Computed values

| Crystal | Symmetry | System | Theory | Remark | Result |
|---|---|---|---|---|---|
| CsB3H3 | Fm-3m | substitutional aluminum impurity at the boron site (Al_B), 1 in 24 | HSE06 | - | calculated widest gap in the density of states around EF 4.510 eV; calculated gap between the highest occupied and lowest unoccupied levels 4.510 eV |
| D019 Ti3In | P63/mmc | Mo substituting for Ti, 1 in 18 | r²SCAN | - | lattice parameter a 5.919 Å; c-axis length 4.754 Å; avg. dopant–NN distance (12 neighbors) 2.927 Å; lattice volume change on a per-atom basis -0.636 % |
| Al2AgCo | I-4m2 | substitutional copper impurity at the cobalt site (Cu_Co), 1 in 9 | HSE06 | - | density of electronic states g(E) within roughly 0.4 eV on either side of the Fermi level 0.223 states/eV per atom |
| FeB-type TiSi | Pnma | - | TM | - | density of electronic states g(E) within roughly 0.4 eV on either side of the Fermi level 0.397 states/eV per atom |
| IrNb2Si2 | C2/m | substitutional bismuth impurity at the silicon site (Bi_Si) (next to 1 Ir, 7 Nb and 1 Si), 1 in 12 | r²SCAN | - | lattice parameter a 10.18 Å; b-axis lattice constant 3.831 Å; c-axis length 9.264 Å; avg. dopant–NN distance (9 neighbors) 2.873 Å; lattice volume change on a per-atom basis 2.882 % |
| Nb3B2 | P4/mbm | - | BEEF-vdW | doubtful: it includes the strain energy of another functional's geometry | formation energy per atom -0.67 eV/atom |
| CuGd2O4 | I4/mmm | - | r²SCAN | - | density of electronic states g(E) within roughly 0.2 eV on either side of the Fermi level 0.098 states/eV per atom; spin polarization around the Fermi energy -4.96 %; largest single-site spin moment (m_max) 6.839 Bohr magnetons |
| SnAs | I4mm | (100) surface, 7.9 Å film | r²SCAN | - | work function φ 4.67 eV |
| Li2TeI6 | R-3 | - | PBEsol+D3(BJ) | doubtful | harmonic mean of the directional hole effective masses 1.574 m_0 |
| RuRh3Al4 | Pmmm | neutral Ru-on-Rh antisite (site 1 of 2), 32-atom cell, from the pure elements | PET-MAD-S 1.6 (machine-learned potential) | - | formation energy 0.70 eV |
| CoRh3Ti4 | P4/mmm | substitutional hafnium impurity at the titanium site (Hf_Ti) (13-fold site), 1 in 16 | r2SCAN+rVV10 | - | density of electronic states g(E) within roughly 0.4 eV on either side of the Fermi level 0.952 states/eV per atom; spin polarization around the Fermi energy 12.32 %; largest single-site spin moment (m_max) 1.472 Bohr magnetons |
| NbFeRh6 | P4/mmm | neutral Rh vacancy (site 2 of 2), 32-atom cell, from the pure elements | PBEsol | - | formation energy 2.63 eV |
| (100) InAgAu2 surface | I-4m2 | 6.1 Å film | r²SCAN | - | work function φ 4.47 eV |
| Al6InSb7 | R3m | neutral aluminum vacancy (V_Al) (site 6 of 6), 42-atom cell | HSE06 | doubtful | calculated widest gap in the density of states around EF 0.754 eV; net spin magnetization integrated over the cell 0.500 Bohr magnetons; largest single-site spin moment (m_max) 0.134 Bohr magnetons |
| Sn3AuBa2 | Fmmm | substitutional aluminum impurity at the tin site (Al_Sn) (site 1 of 2), 1 in 12 | HSE06 | - | density of electronic states g(E) within roughly 0.4 eV on either side of the Fermi level 0.303 states/eV per atom |
| (100) ZnCu2Au surface | I4/mmm | 5.6 Å film | rMS-RPBEl | - | density of electronic states g(E) within roughly 0.2 eV on either side of the Fermi level 0.314 states/eV per atom |
| AlIn2Sc3N6 | Pm | - | HSE06 | - | calculated widest gap in the density of states around EF 1.945 eV; calculated gap between the highest occupied and lowest unoccupied levels 1.945 eV |
| Zr4InC2Se | P-6m2 | neutral C vacancy, 32-atom cell, from the pure elements | r²SCAN | - | formation energy 3.57 eV |
| PtBa2 | - | (11-20)-oriented film, about 9 Å thick, with Cu for the outermost Pt | r²SCAN | - | work function φ 2.43 eV |
| Al2GaNiPd2Hf3 | Amm2 | - | r²SCAN | - | density of electronic states g(E) within roughly 0.2 eV on either side of the Fermi level 0.289 states/eV per atom |
| CuGeO3 | P21/c | - | HSE06 | doubtful: two programs disagree under PBEsol | net magnetization 0.20 μB per atom |
| Sn3CuAu2 | Cmcm | - | rev-vdW-DF2 | - | density of electronic states g(E) within roughly 0.4 eV on either side of the Fermi level 0.383 states/eV per atom |
| Ti5Mn4Co | P4/mmm | - | r2SCAN+rVV10 | doubtful | net magnetization 0.29 μB per atom |
| La2Y4Sn3O2 | I4/mmm | neutral Y-on-Sn antisite (8-fold site), 33-atom cell, from the pure elements | WC | doubtful: it includes the strain energy of another functional's geometry | formation energy 5.32 eV |